Relaxed structures from a DFT study of interstitial O near the interface of HfO2/SiO2 on Si(001)

They can include metastable forms and reference structures, such as a clean host or a free molecule. Learned potentials proposed many of the starting structures, and made any amorphous part.

A periodic cell (H4Hf33O131Si122), relaxed in r2SCAN:
290
Lattice="10.8885 0 0 0 10.8885 0 1.0762 -0.3654 37.9438" pbc="T T T"
O 2.85 2.732 0.13
O 8.31 8.117 0.18
Si 9.458 9.269 0.246
Si 4.031 3.855 0.273
Si 1.589 1.734 0.403
Si 1.998 7.045 0.361
Si 4.096 9.386 0.393
Si 7.196 6.972 0.477
Si 7.508 1.797 0.552
Si 9.177 3.578 0.585
Si 0.235 8.144 1.522
Si 2.82 0.049 1.591
Si 5.669 2.777 1.634
Si 8.479 0.019 1.696
Si 3.023 5.462 1.704
Si 5.625 8.195 1.719
Si 0.094 2.764 1.835
Si 8.301 5.383 1.775
Si 4.263 1.375 2.953
Si 9.776 6.792 2.975
Si 1.521 9.529 2.975
Si 7.024 9.572 3.023
Si 6.919 4.102 3.136
Si 1.552 4.158 3.05
Si 4.335 6.805 3.107
Si 9.775 1.295 3.175
Si 8.391 8.163 4.344
Si 5.617 0.023 4.36
Si 2.917 2.734 4.351
Si 8.336 2.704 4.418
Si 0.202 5.487 4.418
Si 2.9 8.187 4.363
Si 5.634 5.465 4.51
Si 0.246 10.832 4.47
Si 4.271 9.54 5.74
Si 1.594 1.369 5.764
Si 6.965 1.361 5.758
Si 4.237 4.079 5.774
Si 9.719 4.089 5.752
Si 1.554 6.844 5.758
Si 7.045 6.833 5.78
Si 9.72 9.495 5.769
Si 2.934 0.013 7.136
Si 8.345 -0.007 7.086
Si 5.617 2.727 7.113
Si 11.086 2.722 7.105
Si 8.376 5.446 7.139
Si 2.893 5.466 7.106
Si 5.645 8.186 7.111
Si 11.077 8.155 7.139
Si 9.698 1.354 8.449
Si 4.292 1.378 8.499
Si 1.542 4.11 8.463
Si 6.98 4.077 8.472
Si 4.274 6.803 8.463
Si 9.725 6.804 8.512
Si 1.55 9.525 8.475
Si 7.008 9.544 8.475
Si 5.672 0.021 9.837
Si 11.034 -0.027 9.807
Si 8.327 2.697 9.823
Si 2.924 2.777 9.814
Si 5.625 5.44 9.832
Si 2.927 8.17 9.828
Si 8.348 8.177 9.85
Si 11.077 5.433 9.856
Si 1.528 1.376 11.059
Si 4.288 4.1 11.241
Si 9.664 4.073 11.166
Si 1.557 6.813 11.19
Si 6.965 6.816 11.187
Si 4.327 9.533 11.161
Si 9.683 9.532 11.248
Si 7.007 1.347 11.258
Si 2.935 0.07 12.374
Si 11.021 2.643 12.429
Si 8.319 5.459 12.529
Si 5.649 2.719 12.614
Si 2.933 5.507 12.577
Si 5.656 8.186 12.591
Si 11.082 8.161 12.557
Si 8.305 -0.046 12.682
Si 1.5 4.033 13.692
Si 1.636 9.595 13.729
Si 4.26 1.295 13.888
Si 9.739 1.317 13.941
Si 9.701 6.799 13.907
Si 6.988 4.121 13.964
Si 4.224 6.929 13.996
Si 6.977 9.466 14.135
Si 2.603 2.49 15.017
Si 10.902 5.169 15.054
Si 0.525 0.166 15.155
Si 8.663 2.978 15.18
Si 5.818 5.759 15.229
Si 3.261 8.773 15.199
Si 5.074 10.396 15.214
Si 8.206 7.818 15.442
O 1.544 1.372 15.571
O 9.798 4.08 15.661
O 7.017 6.741 15.76
H 0.799 5.807 16.133
O 3.052 3.275 16.364
O 8.025 2.267 16.507
H 5.343 -0.052 16.613
O 5.012 5.344 16.584
O 11.194 10.244 16.57
O 2.493 8.657 16.676
O 8.892 8.077 16.922
Si 1.282 9.351 17.532
Si 2.545 3.331 17.897
Si 7.797 2.783 18.027
O 6.463 3.712 17.999
O 1.024 3.927 17.982
Si 5.191 4.713 18.043
O 10.002 5.897 17.967
Si 9.778 7.492 18.163
O 11.226 8.213 18.185
O 2.659 1.86 18.534
O 9.227 3.439 18.458
O 3.745 4.199 18.579
Si 10.488 4.471 18.594
O 1.949 10.232 18.717
O 7.376 1.562 18.977
O 5.627 5.808 19.168
Si 2.07 0.744 19.53
O 9.018 7.769 19.596
O 0.578 1.282 19.901
O 6.671 10.119 20.004
O 10.776 4.714 20.155
Si 7.515 0.61 20.264
O 9.117 0.348 20.44
O 7.67 4.635 20.417
Si 6.176 5.336 20.607
O 2.945 0.596 20.878
Si 10.403 1.07 21.072
Si 9.23 8.016 21.191
Hf 6.016 8.844 21.335
O 5.248 4.232 21.358
O 6.366 6.695 21.448
O 10.388 8.992 21.562
O 7.063 1.261 21.663
O 3.24 5.786 21.681
O 10.104 2.463 21.925
O 7.857 4.477 21.889
Hf 9.93 4.517 21.867
O 4.159 8.255 21.892
O 9.391 6.589 22.008
O 7.881 8.552 22.024
O 2.875 3.158 22.192
Si 3.888 4.397 22.201
O 1.555 7.719 22.16
O 11.039 0.299 22.353
Si 3.021 7.216 22.388
O 5.388 10.316 22.592
Hf 3.186 1.035 22.799
Hf 0.699 9.252 23.131
O 11.399 4.876 23.169
Hf 7.622 6.527 23.234
O 2.596 9.968 23.303
Hf 6.602 0.867 23.552
O 4.93 1.984 23.606
O 1.633 1.819 23.755
O 3.886 4.627 23.858
O 6.506 4.998 23.923
Hf 10.471 1.547 23.984
O 8.448 1.947 24.03
O 8.954 4.831 24.014
O 5.911 7.595 23.987
O 3.357 7.232 24.061
Hf 4.469 9.194 24.138
Hf 1.907 3.827 24.226
O 11.473 7.84 24.674
O 10.673 10.605 24.747
Hf 10.45 6.043 24.785
O 8.71 7.385 24.759
O 6.25 10.146 24.894
Hf 7.557 3.594 25.037
Hf 5.084 5.959 25.015
O 3.75 0.343 25.066
O 11.04 3.092 25.271
O 1.406 5.489 25.512
O 6.613 1.675 25.562
Hf 4.582 2.212 25.741
O 2.756 3.021 25.929
O 5.62 4.014 25.989
Hf 2.181 7.331 26.023
O 3.75 8.781 26.042
O 6.685 6.31 26.377
O 3.778 6.034 26.522
O 8.629 9.76 26.506
O 9.802 6.01 26.642
Hf 6.855 -0.241 26.759
Hf 8.307 7.582 26.769
Hf 10.543 10.424 26.8
O 1.475 0.787 26.856
O 8.025 3.771 26.929
O 1.305 9.132 26.875
Hf 3.043 10.487 26.908
O 9.938 1.461 27.033
Hf 0.955 2.724 27.184
O 4.713 0.901 27.366
O 6.512 8.838 27.571
Hf 6.516 4.916 27.914
O 9.986 7.96 28.031
O 1.97 6.925 28.086
O 7.287 1.132 28.203
O 10.403 3.922 28.219
O 2.253 3.804 28.33
Hf 8.894 2.497 28.392
O 4.912 3.68 28.499
Hf 3.394 5.486 28.507
O 8.032 6.181 28.564
Hf 9.958 5.865 28.775
O 5.234 6.398 28.871
O 2.789 9.734 28.871
O 10.636 10.349 28.88
Hf 0.846 8.519 28.983
Hf 5.611 1.876 29.219
O 0.938 1.877 29.351
O 7.314 3.465 29.415
Hf 5.777 8.338 29.395
O 5.422 10.5 29.68
O 3.736 1.513 29.906
O 11.081 6.946 30.124
Hf 2.371 2.981 30.208
O 9.296 1.889 30.288
O 2.905 5.124 30.39
O 7.39 8.21 30.375
Hf 3.614 10.371 30.529
Hf 10.913 0.497 30.594
O 9.544 4.676 30.747
O 4.414 8.48 30.897
O 0.932 9.37 30.89
O 5.862 2.5 31.25
Hf 7.938 3.248 31.405
O 1.951 0.865 31.61
O 1.061 3.691 31.66
Si 7.717 8.406 31.944
Si 10.584 4.51 31.964
O 3.512 3.388 32.072
O 7.072 4.931 32.072
Hf 11.171 7.875 32.141
O 9.178 7.843 32.206
O 9.889 0.09 32.28
O 2.399 7.22 32.263
O 7.468 9.953 32.316
Si 4.837 2.602 32.517
Hf 2.52 5.192 32.464
O 7.819 1.708 32.635
O 11.242 5.821 32.628
O 3.212 9.842 32.706
O 6.505 7.592 32.759
Si 8.416 0.246 32.924
O 4.261 1.121 32.893
O 4.724 5.948 32.944
Si 2.748 0.479 32.998
Hf 4.06 7.959 32.962
O 9.758 3.598 33.064
Si 6.374 5.939 33.089
O 5.443 3.32 33.85
O 11.196 8.728 33.93
O 1.919 0.78 34.315
O 2.435 5.2 34.425
O 8.266 0.065 34.547
O 7.184 5.832 34.502
Si 9.977 3.442 34.725
O 3.415 7.618 34.819
O 11.503 2.888 35.064
O 9.253 7.468 35.235
O 3.482 2.54 35.325
O 8.781 2.514 35.255
O 9.635 4.917 35.28
Si 1.949 1.961 35.437
Si 5.109 2.798 35.373
Si 2.437 6.456 35.439
Si 10.749 8.142 35.357
O 6.193 1.569 35.518
Si 8.481 6.062 35.465
Si 7.807 1.243 35.553
O 11.818 6.987 35.728
O 5.434 3.806 36.615
O 10.796 9.228 36.596
O 1.851 1.271 36.901
O 2.857 5.881 36.903
O 7.854 5.995 36.963
O 8.15 0.778 37.052
H 5.82 9.59 37.124
H 10.742 3.635 37.201
O 4.088 7.885 37.867

A periodic cell (H4Hf33O131Si122), relaxed in r2SCAN:
290
Lattice="10.8885 0 0 0 10.8885 0 1.0762 -0.3654 37.9438" pbc="T T T"
O 2.867 2.733 0.132
O 8.331 8.116 0.188
Si 9.475 9.272 0.249
Si 4.046 3.859 0.273
Si 1.604 1.737 0.407
Si 2.018 7.05 0.36
Si 4.118 9.389 0.401
Si 7.214 6.974 0.486
Si 7.526 1.803 0.552
Si 9.198 3.584 0.589
Si 0.259 8.153 1.528
Si 2.842 0.055 1.599
Si 5.691 2.787 1.639
Si 8.501 0.026 1.7
Si 3.045 5.469 1.707
Si 5.648 8.202 1.731
Si 0.117 2.772 1.843
Si 8.326 5.389 1.785
Si 4.289 1.383 2.961
Si 9.803 6.8 2.985
Si 1.547 9.536 2.986
Si 7.051 9.58 3.034
Si 6.944 4.108 3.147
Si 1.578 4.165 3.059
Si 4.359 6.809 3.116
Si 9.8 1.3 3.182
Si 5.648 0.034 4.372
Si 2.947 2.745 4.363
Si 8.367 2.712 4.43
Si 0.233 5.498 4.43
Si 2.931 8.195 4.375
Si 8.423 8.174 4.356
Si 5.665 5.474 4.522
Si 0.276 10.843 4.481
Si 1.626 1.379 5.778
Si 7 1.37 5.773
Si 4.27 4.088 5.791
Si 9.753 4.098 5.765
Si 7.078 6.844 5.794
Si 1.588 6.853 5.774
Si 4.304 9.55 5.753
Si 9.754 9.505 5.785
Si 8.382 0.005 7.105
Si 0.235 2.736 7.123
Si 5.656 2.738 7.13
Si 2.932 5.48 7.126
Si 5.683 8.199 7.128
Si 2.972 0.026 7.151
Si 8.414 5.458 7.154
Si 0.226 8.168 7.155
Si 4.336 1.387 8.518
Si 9.738 1.369 8.469
Si 1.584 4.123 8.484
Si 7.019 4.091 8.49
Si 4.316 6.818 8.486
Si 9.765 6.816 8.531
Si 1.591 9.537 8.492
Si 7.049 9.555 8.497
Si 11.079 -0.012 9.825
Si 8.369 2.716 9.845
Si 2.977 2.793 9.832
Si 5.716 0.033 9.864
Si 5.672 5.456 9.857
Si 11.123 5.453 9.879
Si 2.974 8.19 9.852
Si 8.391 8.188 9.873
Si 1.585 1.388 11.071
Si 9.707 4.093 11.188
Si 1.609 6.832 11.216
Si 7.012 6.828 11.22
Si 4.377 9.545 11.199
Si 7.051 1.366 11.283
Si 4.34 4.115 11.268
Si 9.73 9.546 11.266
Si 2.992 0.098 12.406
Si 11.081 2.664 12.428
Si 2.99 5.526 12.604
Si 8.371 5.477 12.569
Si 5.704 8.191 12.636
Si 11.137 8.186 12.581
Si 8.354 -0.029 12.698
Si 5.702 2.738 12.652
Si 1.55 4.05 13.701
Si 1.695 9.618 13.754
Si 4.306 1.325 13.936
Si 9.812 1.333 13.932
Si 9.762 6.826 13.938
Si 7.044 4.133 14.013
Si 4.28 6.926 14.056
Si 7.029 9.491 14.162
Si 2.647 2.536 15.062
Si 10.968 5.191 15.075
Si 0.588 0.198 15.175
Si 8.753 2.985 15.181
Si 3.306 8.784 15.231
Si 5.121 10.412 15.246
Si 5.886 5.767 15.306
Si 8.271 7.854 15.471
O 1.596 1.408 15.617
O 9.871 4.094 15.682
O 7.089 6.772 15.772
H 0.877 5.81 16.157
O 3.067 3.38 16.387
O 8.18 2.222 16.511
H 5.394 -0.042 16.647
O 11.227 10.265 16.578
O 5.162 5.377 16.71
O 2.519 8.669 16.699
O 8.94 8.104 16.962
Si 1.312 9.377 17.55
Si 2.623 3.398 17.943
Si 7.888 2.731 18.016
O 6.49 3.536 17.971
O 10.066 5.917 17.985
O 1.094 3.973 18.096
Si 5.336 4.66 18.137
Si 9.821 7.507 18.201
O 11.255 8.256 18.233
O 2.764 1.898 18.508
O 9.254 3.472 18.512
O 3.842 4.239 18.635
Si 10.53 4.504 18.657
O 1.99 10.28 18.711
O 7.511 1.467 18.944
O 5.957 5.62 19.283
Si 2.158 0.796 19.507
O 9.045 7.737 19.637
O 0.688 1.387 19.893
O 6.772 9.983 19.887
Si 7.742 0.368 20.063
O 9.343 0.169 20.209
O 10.732 4.769 20.228
O 3.028 0.619 20.849
Si 6.381 5.225 20.801
Si 10.47 1.048 20.99
O 7.824 4.563 21.061
Si 9.213 7.983 21.236
Hf 6.015 8.818 21.318
O 5.256 4.226 21.426
O 6.385 6.695 21.509
O 7.564 0.941 21.633
O 3.218 5.799 21.643
O 10.355 8.966 21.623
O 6.422 1.868 21.764
O 10.007 2.405 21.823
Hf 9.701 4.464 21.819
O 4.16 8.259 21.842
O 9.33 6.579 22.092
O 1.558 7.748 22.129
O 7.871 8.575 22.05
O 2.843 3.178 22.153
Si 3.862 4.416 22.18
O 11.072 0.299 22.294
Si 3.019 7.23 22.352
O 5.453 10.295 22.576
Hf 3.156 1.082 22.774
O 11.267 4.799 23.143
Hf 0.709 9.265 23.123
Hf 7.574 6.659 23.339
O 2.608 9.997 23.26
Hf 6.573 0.913 23.563
O 1.581 1.839 23.709
O 4.816 1.981 23.696
O 3.813 4.654 23.835
O 6.451 5.038 23.813
Hf 10.43 1.563 23.918
O 8.842 4.887 23.95
O 8.409 2.031 24.002
O 3.344 7.252 24.027
O 5.877 7.648 24.037
Hf 4.432 9.241 24.143
Hf 1.842 3.846 24.173
O 11.459 7.85 24.647
Hf 10.416 6.053 24.72
O 10.63 10.641 24.718
O 8.725 7.475 24.787
O 6.158 10.183 24.933
Hf 7.486 3.64 25.011
Hf 5.025 5.954 24.977
O 3.671 0.325 25.107
O 10.989 3.066 25.251
O 1.365 5.497 25.449
O 6.579 1.695 25.55
Hf 4.522 2.211 25.769
O 2.696 3.027 25.9
O 5.569 4.036 25.925
Hf 2.142 7.33 26.005
O 3.705 8.766 26.038
O 6.69 6.285 26.316
O 3.739 6.03 26.5
O 8.594 9.785 26.515
O 9.784 6.009 26.598
Hf 6.801 -0.238 26.779
Hf 8.288 7.599 26.783
Hf 10.511 10.443 26.782
O 1.447 0.784 26.872
O 7.981 3.771 26.907
O 1.262 9.128 26.868
Hf 3.008 10.469 26.919
O 9.914 1.468 27.048
Hf 0.919 2.72 27.152
O 4.699 0.869 27.375
O 6.501 8.815 27.571
Hf 6.49 4.921 27.883
O 9.953 7.948 28.026
O 1.918 6.903 28.063
O 7.26 1.143 28.202
O 10.378 3.926 28.2
O 2.226 3.791 28.32
Hf 8.861 2.513 28.384
O 4.892 3.647 28.427
Hf 3.351 5.477 28.484
O 8.008 6.176 28.54
Hf 9.94 5.864 28.747
O 5.203 6.384 28.842
O 2.754 9.704 28.886
O 10.603 10.34 28.867
Hf 11.702 8.52 28.978
Hf 5.588 1.88 29.21
O 0.906 1.875 29.357
O 7.279 3.483 29.407
Hf 5.756 8.32 29.395
O 5.403 10.476 29.668
O 3.716 1.503 29.899
O 11.055 6.94 30.114
Hf 2.344 2.969 30.201
O 9.26 1.889 30.276
O 2.9 5.113 30.377
O 7.366 8.189 30.382
Hf 3.6 10.36 30.526
Hf 10.882 0.494 30.584
O 9.522 4.67 30.74
O 4.398 8.465 30.897
O 0.89 9.367 30.887
O 5.835 2.508 31.24
Hf 7.912 3.251 31.396
O 1.928 0.858 31.607
O 1.043 3.695 31.65
Si 7.697 8.405 31.948
Si 10.563 4.507 31.956
O 3.487 3.382 32.075
O 7.062 4.936 32.081
Hf 11.149 7.869 32.139
O 9.158 7.846 32.213
O 9.866 0.102 32.279
O 2.382 7.214 32.257
O 7.449 9.956 32.309
Si 4.816 2.6 32.515
Hf 2.5 5.187 32.456
O 7.79 1.713 32.63
O 11.222 5.817 32.622
O 3.196 9.838 32.698
O 6.488 7.596 32.773
Si 8.392 0.253 32.92
O 4.245 1.116 32.885
O 4.713 5.945 32.949
Si 2.73 0.475 32.993
Hf 4.044 7.953 32.96
O 9.749 3.594 33.062
Si 6.363 5.941 33.1
O 5.431 3.314 33.846
O 11.189 8.72 33.93
O 1.914 0.777 34.318
O 2.423 5.201 34.42
O 8.247 0.068 34.544
O 7.174 5.835 34.513
Si 9.972 3.44 34.722
O 3.4 7.62 34.818
O 11.497 2.883 35.066
O 9.248 7.468 35.242
O 3.476 2.542 35.328
O 8.776 2.514 35.254
O 9.63 4.915 35.277
Si 1.946 1.958 35.44
Si 5.103 2.799 35.374
Si 2.429 6.454 35.439
Si 10.746 8.139 35.359
O 6.188 1.571 35.526
Si 8.477 6.061 35.471
Si 7.801 1.244 35.557
O 11.81 6.979 35.734
O 5.435 3.812 36.612
O 10.803 9.228 36.596
O 1.858 1.272 36.907
O 2.865 5.888 36.903
O 7.863 5.994 36.975
O 8.156 0.784 37.056
H 5.844 9.595 37.135
H 10.764 3.646 37.206
O 4.114 7.886 37.869

A periodic cell (H4Hf33O131Si122, charge -2), relaxed in HSE06:
290
Lattice="10.8885 0 0 0 10.8885 0 1.0762 -0.3654 37.9438" pbc="T T T"
O 2.878 2.721 0.202
O 8.335 8.113 0.245
Si 4.06 3.841 0.274
Si 2.035 7.048 0.341
Si 9.49 9.254 0.251
Si 1.62 1.715 0.425
Si 4.132 9.399 0.434
Si 7.217 6.965 0.477
Si 7.529 1.781 0.562
Si 9.196 3.561 0.62
Si 0.266 8.13 1.526
Si 2.849 0.049 1.633
Si 8.508 0.006 1.706
Si 5.695 2.769 1.65
Si 3.047 5.457 1.697
Si 5.654 8.183 1.742
Si 8.317 5.375 1.791
Si 0.119 2.746 1.856
Si 4.292 1.376 2.982
Si 9.801 6.784 2.983
Si 1.542 9.515 2.992
Si 7.054 9.564 3.039
Si 1.58 4.153 3.055
Si 4.353 6.792 3.117
Si 9.796 1.281 3.191
Si 6.939 4.095 3.153
Si 5.646 0.015 4.377
Si 2.94 2.735 4.369
Si 8.36 2.695 4.43
Si 0.226 5.477 4.426
Si 2.924 8.176 4.376
Si 8.419 8.154 4.358
Si 5.652 5.456 4.525
Si 0.268 10.82 4.486
Si 1.615 1.362 5.776
Si 6.991 1.353 5.774
Si 4.258 4.074 5.797
Si 9.743 4.08 5.761
Si 1.576 6.834 5.771
Si 7.067 6.825 5.792
Si 4.295 9.531 5.752
Si 9.744 9.485 5.789
Si 2.958 0.006 7.146
Si 8.369 -0.015 7.103
Si 0.218 2.714 7.119
Si 5.641 2.717 7.128
Si 8.398 5.435 7.149
Si 2.914 5.463 7.126
Si 5.668 8.178 7.125
Si 0.213 8.145 7.154
Si 9.72 1.349 8.467
Si 4.316 1.367 8.513
Si 1.562 4.102 8.477
Si 7.002 4.07 8.486
Si 4.297 6.801 8.483
Si 9.748 6.793 8.524
Si 1.575 9.518 8.488
Si 7.029 9.537 8.49
Si 11.059 -0.034 9.819
Si 8.344 2.69 9.842
Si 2.951 2.771 9.822
Si 5.647 5.431 9.847
Si 2.953 8.173 9.85
Si 5.692 0.01 9.857
Si 11.096 5.424 9.872
Si 8.368 8.165 9.858
Si 1.559 1.37 11.065
Si 9.679 4.066 11.184
Si 1.582 6.806 11.2
Si 6.987 6.807 11.201
Si 4.352 9.53 11.196
Si 7.02 1.343 11.279
Si 4.31 4.09 11.256
Si 9.702 9.522 11.251
Si 2.965 0.086 12.402
Si 11.05 2.636 12.427
Si 5.661 2.713 12.645
Si 2.959 5.501 12.587
Si 8.331 5.45 12.551
Si 5.681 8.165 12.617
Si 11.102 8.154 12.559
Si 8.322 -0.062 12.683
Si 1.518 4.034 13.693
Si 1.661 9.589 13.72
Si 4.265 1.314 13.948
Si 9.77 1.3 13.92
Si 9.723 6.796 13.912
Si 6.993 4.12 13.996
Si 4.252 6.902 14.026
Si 6.999 9.454 14.146
Si 2.589 2.523 15.082
Si 10.92 5.163 15.063
Si 0.545 0.148 15.152
Si 8.69 2.955 15.154
Si 3.273 8.752 15.191
Si 5.088 10.379 15.22
Si 5.826 5.742 15.316
O 1.545 1.366 15.549
Si 8.239 7.81 15.458
O 9.814 4.063 15.604
O 7.041 6.744 15.733
H 0.799 5.769 16.169
O 2.909 3.357 16.423
O 8.09 2.205 16.456
O 11.221 10.214 16.546
H 5.37 -0.098 16.623
O 2.486 8.607 16.639
O 5.069 5.386 16.701
O 8.938 8.039 16.914
Si 1.303 9.324 17.529
O 6.425 3.565 17.874
Si 7.797 2.711 17.98
Si 2.501 3.373 18.003
O 10.031 5.882 18.043
Si 5.258 4.649 18.136
O 1.003 3.981 18.202
Si 9.791 7.471 18.205
O 11.236 8.207 18.181
O 9.167 3.449 18.431
O 2.597 1.867 18.538
O 3.774 4.185 18.617
O 2.033 10.216 18.649
O 7.376 1.447 18.846
Si 10.413 4.466 18.783
O 5.851 5.6 19.285
Si 2.061 0.708 19.526
O 8.989 7.77 19.582
O 11.42 1.089 19.874
O 6.577 10.06 19.893
Si 7.475 0.507 20.154
O 9.066 0.181 20.278
O 10.499 4.641 20.348
Si 6.297 5.234 20.819
O 2.935 0.611 20.856
Si 10.292 0.932 21.001
O 7.702 4.506 21.009
Si 9.192 7.956 21.197
Hf 5.973 8.828 21.304
O 5.199 4.191 21.426
O 7.077 1.239 21.515
O 6.331 6.708 21.493
O 10.408 8.854 21.546
O 3.241 5.82 21.673
O 9.97 2.331 21.763
O 4.114 8.291 21.797
Hf 9.441 4.308 22.003
O 9.209 6.541 22.015
O 7.865 8.594 21.989
O 2.773 3.225 22.173
Si 3.836 4.424 22.227
O 1.54 7.704 22.205
O 10.779 0.191 22.353
Si 3.02 7.253 22.372
O 5.546 10.258 22.617
Hf 3.034 1.106 22.799
Hf 0.686 9.279 23.134
O 11.112 4.803 23.166
O 2.589 10.001 23.203
Hf 7.569 6.809 23.36
Hf 6.712 0.947 23.45
O 4.813 1.931 23.52
O 1.383 1.842 23.561
O 8.356 2.71 23.599
O 6.382 5.166 23.749
Hf 10.157 1.473 23.937
O 3.782 4.644 23.867
O 8.761 5.152 24.006
O 3.372 7.282 24.037
Hf 1.708 3.822 24.101
O 5.863 7.755 24.063
Hf 4.423 9.317 24.151
O 8.397 0.345 24.463
Hf 10.434 6.143 24.711
O 11.487 7.911 24.694
O 10.97 -0.238 24.769
O 8.763 7.593 24.786
Hf 7.426 3.859 24.987
Hf 4.995 6.023 24.962
O 5.969 10.343 25.038
O 3.545 0.42 25.05
O 10.926 3.02 25.231
O 6.6 1.924 25.373
O 1.366 5.529 25.403
Hf 4.516 2.297 25.578
O 2.641 3.046 25.794
O 5.498 4.134 25.938
Hf 2.163 7.366 26.026
O 3.714 8.839 26.038
Hf 7.341 -0.05 26.32
O 6.751 6.3 26.272
O 3.746 6.103 26.511
O 8.922 9.629 26.533
O 9.823 6.039 26.596
Hf 10.712 10.474 26.741
Hf 8.373 7.636 26.801
O 7.955 3.82 26.921
O 1.359 9.14 26.938
Hf 3.121 10.587 26.923
O 1.531 0.857 27.008
O 9.888 1.439 26.99
Hf 0.937 2.774 27.085
O 4.545 1.202 27.324
O 6.735 8.983 27.469
Hf 6.523 5.005 27.887
O 7.234 1.175 27.983
O 1.931 6.9 28.073
O 10.03 7.873 28.126
O 10.381 3.914 28.173
Hf 8.845 2.517 28.302
O 2.247 3.836 28.286
O 4.909 3.839 28.535
Hf 3.432 5.517 28.485
O 8.058 6.172 28.579
Hf 9.997 5.866 28.749
O 5.238 6.568 28.776
O 2.832 9.738 28.901
O 10.685 10.333 28.872
Hf 0.871 8.514 28.994
Hf 5.585 1.901 29.064
Hf 5.866 8.518 29.218
O 0.907 1.93 29.425
O 7.277 3.437 29.377
O 5.421 10.597 29.561
O 3.749 1.56 29.909
O 9.219 1.843 30.215
Hf 2.381 3.017 30.158
O 11.126 6.908 30.166
O 7.416 8.327 30.31
O 2.916 5.154 30.371
Hf 10.9 0.503 30.549
Hf 3.654 10.42 30.516
O 9.568 4.609 30.796
O 4.55 8.59 30.889
O 0.92 9.362 30.903
O 5.881 2.472 31.227
Hf 7.926 3.205 31.331
O 1.97 0.832 31.614
O 1.117 3.717 31.674
Si 7.74 8.451 31.877
O 3.551 3.416 32.047
Si 10.622 4.491 31.998
O 7.123 4.903 32.081
Hf 11.183 7.856 32.104
O 2.451 7.229 32.226
O 9.194 7.885 32.163
O 9.909 0.126 32.281
O 7.485 9.978 32.332
Hf 2.552 5.204 32.425
Si 4.856 2.6 32.478
O 7.854 1.738 32.67
O 11.266 5.815 32.656
O 6.566 7.592 32.7
O 3.252 9.843 32.724
Si 8.445 0.269 32.918
O 4.261 1.141 32.901
O 4.792 5.963 32.928
Hf 4.13 7.973 32.864
Si 2.762 0.468 32.99
O 9.873 3.572 33.14
Si 6.437 5.952 33.052
O 5.449 3.298 33.844
O 11.22 8.713 33.929
O 1.951 0.78 34.326
O 2.499 5.228 34.409
O 7.245 5.864 34.485
O 8.309 0.072 34.553
Si 10.045 3.433 34.77
O 3.507 7.649 34.785
O 11.562 2.883 35.167
O 8.863 2.497 35.325
O 9.665 4.894 35.349
O 9.326 7.445 35.281
O 3.528 2.508 35.386
Si 5.146 2.78 35.357
Si 2.535 6.497 35.392
Si 10.818 8.132 35.351
O 6.25 1.577 35.533
Si 1.998 1.933 35.46
Si 8.524 6.056 35.464
Si 7.86 1.242 35.554
O 1.033 7.024 35.754
O 5.461 3.774 36.629
O 10.829 9.209 36.617
O 1.909 1.224 36.928
O 2.953 5.916 36.875
O 7.873 6.012 36.967
O 8.166 0.769 37.073
H 10.774 3.631 37.25
H 5.859 9.613 37.176
O 4.113 7.916 37.925
